* cyclo[CH(SiI3)CHCHCHCH](ads) → cyclo[CH(SiI2)CHCHCHCH](ads) + I(ads) on the Ni-terminated (100) surface of δ-Ni2Si, indexed with b < a < c: rev-vdW-DF2 (remark: not checked against measurements) Δ_rE for separately adsorbed species -2.34 eV